| compound | symmetry | theory | result |
|---|---|---|---|
| cubic ScRh₂Bi | Fm-3m, No. 225 | DFT (r2SCAN) | 6p-projected electron count per Bi site in the occupied bands 3.3; occupied Bi 6p band center relative to the Fermi level -4.62 eV |
| trigonal NiInGaF₆ | P312, No. 149 | r2SCAN+U | 4s-projected electron count per Ga site in the occupied bands 0.4; occupied Ga 4s band centre relative to the VBM -7.68 eV; 4p-projected electron count per Ga site in the occupied bands 0.6; occupied Ga 4p band centre relative to the VBM -5.67 eV; 2p-projected electron count per F site in the occupied bands 5.6; occupied F 2p band centre relative to the VBM -4.54 eV |
| orthorhombic YMg₂Sn₂ | Cmcm, No. 63 | DFT (r2SCAN) | 4d-projected electron count per Y site in the occupied bands 2.4; occupied Y 4d band center relative to the Fermi level -1.97 eV; 5s-projected electron count per Sn site in the occupied bands 1.5; occupied Sn 5s band center relative to the Fermi level -7.20 eV; 5p-projected electron count per Sn site in the occupied bands 3.0; occupied Sn 5p band center relative to the Fermi level -2.35 eV |
| hexagonal La₃Mg₃Pt₂Au | P-62m, No. 189 | DFT (r2SCAN) | 5d-projected electron count per La site in the occupied bands 2.4; occupied La 5d band center relative to the Fermi level -2.22 eV; 4f-projected electron count per La site in the occupied bands 0.2; occupied La 4f band center relative to the Fermi level -1.96 eV; 5d-projected electron count per Pt site in the occupied bands 9.0; occupied Pt 5d band center relative to the Fermi level -3.40 eV |
| orthorhombic AgSbSiO₅ | Pnna, No. 52 | DFT (r2SCAN) | 4d-projected electron count per Ag site in the occupied bands 9.9; occupied Ag 4d band centre relative to the VBM -1.06 eV; 5s-projected electron count per Sb site in the occupied bands 0.7; occupied Sb 5s band centre relative to the VBM -9.07 eV; 5p-projected electron count per Sb site in the occupied bands 1.1; occupied Sb 5p band centre relative to the VBM -5.63 eV |
| monoclinic K₂NaScCl₆ | P2₁/c, No. 14 | r2SCAN+rVV10 | 3p-projected electron count per K site in the occupied bands 6.0; occupied K 3p band centre relative to the VBM -10.90 eV; 3d-projected electron count per Sc site in the occupied bands 1.5; 3p-projected electron count per Cl site in the occupied bands 5.6; occupied Cl 3p band centre relative to the VBM -1.00 eV |
| CsCl-type RbF | - | DFT (r2SCAN) | 4p-projected electron count per Rb site in the occupied bands 6.0; occupied Rb 4p band centre relative to the VBM -7.81 eV; 2p-projected electron count per F site in the occupied bands 5.9; occupied F 2p band centre relative to the VBM -0.38 eV |
| PbHoInBr6 | P-31c | r2SCAN+rVV10 | 6s-projected electron count per Pb site in the occupied bands 2.0; occupied Pb 6s band centre relative to the VBM -6.99 eV; 6p-projected electron count per Pb site in the occupied bands 1.4; 5d-projected electron count per Ho site in the occupied bands 1.7; 5s-projected electron count per In site in the occupied bands 1.9; occupied In 5s band centre relative to the VBM -2.17 eV |
| cubic Ra₂MnWO₆ | Fm-3m, No. 225 | r2SCAN+U | 3d-projected electron count per Mn site in the occupied bands 5.2; occupied Mn 3d band centre relative to the VBM -2.08 eV; 5d-projected electron count per W site in the occupied bands 3.0; occupied W 5d band centre relative to the VBM -4.44 eV; 2p-projected electron count per O site in the occupied bands 5.1; occupied O 2p band centre relative to the VBM -2.59 eV |
| tetragonal NH₄AgBr₃ | P-4m2, No. 115 | DFT (r2SCAN) | 4p-projected electron count per Br site in the occupied bands 5.5; occupied Br 4p band center relative to the Fermi level -1.95 eV |
| tetragonal Li₂ScSbO | P4/mmm, No. 123 | DFT (r2SCAN) | 3d-projected electron count per Sc site in the occupied bands 1.7; occupied Sc 3d band center relative to the Fermi level -3.17 eV; 5s-projected electron count per Sb site in the occupied bands 1.6; occupied Sb 5s band center relative to the Fermi level -9.41 eV; 5p-projected electron count per Sb site in the occupied bands 4.3; occupied Sb 5p band center relative to the Fermi level -2.34 eV |
| KSrGeCl5 | C2/c | r2SCAN+rVV10 | 3p-projected electron count per K site in the occupied bands 6.0; occupied K 3p band centre relative to the VBM -12.12 eV; 4s-projected electron count per Ge site in the occupied bands 1.9; occupied Ge 4s band centre relative to the VBM -5.40 eV; 4p-projected electron count per Ge site in the occupied bands 1.6; 3p-projected electron count per Cl site in the occupied bands 5.6 |
| monoclinic Mg₇In₂Al₂ | C2/m, No. 12 | DFT (r2SCAN) | 5s-projected electron count per In site in the occupied bands 1.5; occupied In 5s band center relative to the Fermi level -5.68 eV; 5p-projected electron count per In site in the occupied bands 3.1; occupied In 5p band center relative to the Fermi level -3.17 eV; 3p-projected electron count per Al site in the occupied bands 2.9; occupied Al 3p band center relative to the Fermi level -3.04 eV |
| cubic TiCoCuGa | F-43m, No. 216 | DFT (r2SCAN) | 3d-projected electron count per Ti site in the occupied bands 3.0; occupied Ti 3d band center relative to the Fermi level -2.27 eV; 3d-projected electron count per Co site in the occupied bands 7.8; occupied Co 3d band center relative to the Fermi level -2.41 eV; 3d-projected electron count per Cu site in the occupied bands 9.6; occupied Cu 3d band center relative to the Fermi level -3.92 eV |
| Cs6AuI2Br3 | C2/m | r2SCAN+rVV10 | 5p-projected electron count per Cs site in the occupied bands 6.0; occupied Cs 5p band centre relative to the VBM -7.29 eV; 5d-projected electron count per Au site in the occupied bands 10; occupied Au 5d band centre relative to the VBM -0.94 eV; 5p-projected electron count per I site in the occupied bands 5.7; occupied I 5p band centre relative to the VBM -0.79 eV |
| tetragonal LaRh₂Ga₂ | P4/nmm, No. 129 | DFT (r2SCAN) | 4s-projected electron count per Ga site in the occupied bands 1.1; occupied Ga 4s band center relative to the Fermi level -6.81 eV; 4p-projected electron count per Ga site in the occupied bands 2.0; occupied Ga 4p band center relative to the Fermi level -2.91 eV |
| C8H10Br3Cu2NO2 | P-1 | r2SCAN+rVV10 | 2p-projected electron count per N site in the occupied bands 2.4; occupied N 2p band centre relative to the VBM -7.95 eV; 1s-projected electron count per H site in the occupied bands 0.6; occupied H 1s band centre relative to the VBM -7.43 eV; 3d-projected electron count per Cu site in the occupied bands 9.8; occupied Cu 3d band centre relative to the VBM -1.38 eV |
| rhombohedral Co₆Ni₈Pt | R-3, No. 148 | DFT (r2SCAN) | 3d-projected electron count per Co site in the occupied bands 7.7; occupied Co 3d band center relative to the Fermi level -2.92 eV; 3d-projected electron count per Ni site in the occupied bands 8.8; occupied Ni 3d band center relative to the Fermi level -2.38 eV; 5d-projected electron count per Pt site in the occupied bands 9.0; occupied Pt 5d band center relative to the Fermi level -4.46 eV |
| monoclinic Cu₅Zn | C2/m, No. 12 | DFT (r2SCAN) | 3d-projected electron count per Cu site in the occupied bands 9.8; occupied Cu 3d band center relative to the Fermi level -3.12 eV; 3d-projected electron count per Zn site in the occupied bands 10; occupied Zn 3d band center relative to the Fermi level -7.82 eV |
| monoclinic Rb₃VO₃Se | P2₁/m, No. 11 | DFT (r2SCAN) | 4p-projected electron count per Rb site in the occupied bands 6.0; occupied Rb 4p band centre relative to the VBM -9.99 eV; 3d-projected electron count per V site in the occupied bands 3.1; occupied V 3d band centre relative to the VBM -3.19 eV; 2p-projected electron count per O site in the occupied bands 4.9; occupied O 2p band centre relative to the VBM -2.45 eV |
| tetragonal Ca₄Pd₃Ag | P4/mmm, No. 123 | DFT (r2SCAN) | 4d-projected electron count per Pd site in the occupied bands 9.7; occupied Pd 4d band center relative to the Fermi level -2.71 eV; 4d-projected electron count per Ag site in the occupied bands 9.9; occupied Ag 4d band center relative to the Fermi level -5.21 eV |
| orthorhombic La₈Al₂Sn | Immm, No. 71 | DFT (r2SCAN) | 5d-projected electron count per La site in the occupied bands 2.3; occupied La 5d band center relative to the Fermi level -1.26 eV; 4f-projected electron count per La site in the occupied bands 0.1; occupied La 4f band center relative to the Fermi level -0.87 eV; 3p-projected electron count per Al site in the occupied bands 2.0; occupied Al 3p band center relative to the Fermi level -1.39 eV |
| Nb2Ru5CuB2 | P4/mbm | DFT (r2SCAN) | 2p-projected electron count per B site in the occupied bands 2.4; occupied B 2p band center relative to the Fermi level -4.49 eV |
| monoclinic Sb₂Se | P2₁/m, No. 11 | r2SCAN+rVV10 | 5s-projected electron count per Sb site in the occupied bands 1.8; occupied Sb 5s band center relative to the Fermi level -9.27 eV; 5p-projected electron count per Sb site in the occupied bands 3.0; occupied Sb 5p band center relative to the Fermi level -3.63 eV; 4p-projected electron count per Se site in the occupied bands 4.4; occupied Se 4p band center relative to the Fermi level -3.17 eV |